Simulation summary

LDA gives Zn2Cd2SSe2Te in Cm, no. 8 (remark: doubtful: it includes the strain energy of another functional's geometry) a mixing energy relative to Zn4SSe2Te and Cd4SSe2Te in the Cm structure of 13.68 meV/atom.